Computed values

Ti₄PbSiN₂ (space group P6̄m2); DFT (PBEsol); frequency of the lowest Γ-point optical mode (negative values denote imaginary frequencies) 61.72 cm-1